Simulation summary

The reaction In* + 3 HCl(g) + CO(g) → In vacancy holding 3 H + InCl3(CO)(g) at a top In atom (originally bonded to 5 O) on clean bixbyite In$_{2}$O$_{3}$(111) (1.78 nm² slab cell) was studied in ωB97M-V//r²SCAN+rVV10 (remark: not checked against measurements; the last uptake includes an O atom's return to its site), where its energy of the overall reaction per atom removed equals -1.67 eV.
The reaction Co* + 2 Cl* + H(Me2amd)(g) → Co vacancy + CoCl(Me2amd)(g) + HCl(g) (Me2amd = N,N'-dimethylacetamidinate) at a top Co atom (originally bonded to 5 Cl) on (10$\bar{1}$4) facet of CoCl$_{2}$ (1.49 nm² slab cell) was studied in RPBE//r²SCAN+rVV10 (remark: r2SCAN+rVV10 missed its lab check on which materials etch), where its energy of the overall reaction per atom removed equals 1.11 eV.
The reaction Zr* + 4 F* + 4 SiCl4(g) → Zr vacancy + ZrCl4(g) + 4 SiFCl3(g) at a top Zr atom (originally bonded to 6 F) on ($\bar{1}$11) crystal plane of beta-phase ZrF$_{4}$, as a surface (1.80 nm² slab cell) was studied in rev-vdW-DF2//r²SCAN+rVV10 (remark: r2SCAN+rVV10 missed its lab check on which materials etch), where its energy of the overall reaction per atom removed equals 0.99 eV.
The reaction Hf* + 4 F* + 3 Hhfac(g) → HfF(hfac)3(g) + 3 HF(g) at the added Hf atom (originally bonded to 6 F) on HfF4(100) with one added HfF4 unit (1.52 nm² cell) was studied in r²SCAN+rVV10 (remark: this method missed its lab check on which materials etch), where its energy of the overall reaction per atom removed equals 1.51 eV.
The reaction Al* + 3 F* + 3 H2(g) → Al vacancy + AlH3(g) + 3 HF(g) at a top Al atom (originally bonded to 3 O and 3 F) on fluorinated α-Al2O3(0001), with 15.3 F per nm² (1.37 nm² cell) was studied in rev-vdW-DF2//r²SCAN+rVV10 (remark: r2SCAN+rVV10 missed its lab check on which materials etch), where its energy of the overall reaction per atom removed equals 9.11 eV.
The reaction Al* + 3 F* + HCl(g) → Al vacancy + AlF2Cl(g) + HF(g) at a top Al atom (originally bonded to 4 F and 2 O) on a-AlOF (1.39 nm² supercell with the surface rebuilt) was studied in RPBE//r²SCAN+rVV10 (remark: r2SCAN+rVV10 missed its lab check on which materials etch; one site of one small amorphous model), where its energy of the overall reaction per atom removed equals 3.24 eV.
The etch reaction SrF2(s) + 2 H(Me2amd)(g) → Sr(Me2amd)2(g) + 2 HF(g) (Me2amd = N,N'-dimethylacetamidinate) of SrF$_{2}$ (bulk) (Fm-3m) was studied in RPBE//r²SCAN+rVV10 (remark: only r2SCAN+rVV10 has a lab check's verdict), where its energy of the overall reaction per atom removed equals 4.39 eV.
The etch reaction LaCl3(s) + PMe3(g) → LaCl3(PMe3)(g) of LaCl$_{3}$ (bulk) (P63/m) was studied in ωB97M-V//r²SCAN+rVV10 (remark: only r2SCAN+rVV10 has a lab check's verdict), where its energy of the overall reaction per atom removed equals 2.55 eV.
Within RPBE//r²SCAN+rVV10, the reaction Al* + 3 F* + 2 Hhfac(g) → AlF(hfac)2(g) + 2 HF(g) at the added Al atom (originally bonded to 5 F) on α-AlF$_{3}$(01$\bar{1}$2) with one extra AlF$_{3}$ formula unit (1.92 nm² slab cell) (remark: r2SCAN+rVV10 missed its lab check on which materials etch) is found to have an energy of the overall reaction per atom removed of 1.35 eV.
Within rev-vdW-DF2//r²SCAN+rVV10, the reaction Zn* + 2 F* + H(Me2amd)(g) → Zn vacancy + ZnF(Me2amd)(g) + HF(g) (Me2amd = N,N'-dimethylacetamidinate) at a top Zn atom (originally bonded to 4 F and 1 O) on surface-fluorinated wurtzite ZnO(10$\bar{1}$0), θ(F) = 11.9 nm⁻² (1.34 nm² slab cell) (remark: r2SCAN+rVV10 missed its lab check on which materials etch; the surface is metastable, as it has a lower form) is found to have an energy of the overall reaction per atom removed of 2.14 eV.
Within HSE06-D3(BJ)//r²SCAN+rVV10, the etch reaction MgCl2(s) + H2O(g) → MgCl(OH)(g) + HCl(g) of MgCl$_{2}$ (bulk) (R-3m) (remark: only r2SCAN+rVV10 has a lab check's verdict) is found to have an energy of the overall reaction per atom removed of 3.69 eV.
The reaction Y* + 3 F* + CH4(g) → Y vacancy + YF2(CH3)(g) + HF(g) at a top Y atom (originally bonded to 3 O and 3 F) on fluorinated bixbyite Y2O3(111), with 3.1 F per nm² (1.94 nm² cell) was studied in RPBE//r²SCAN+rVV10 (remark: r2SCAN+rVV10 missed its lab check on which materials etch), where its energy of the overall reaction per atom removed equals 8.75 eV.